Formula, Space group, System, Method, Remark, E_f [eV]
MoNbS8W2, Pmm2, "neutral vacancy on the sulfur sublattice (V_S) (site 3 of 4), 24-atom cell, from the pure elements", rSCAN, doubtful: it includes the strain energy of another functional's geometry, 2.6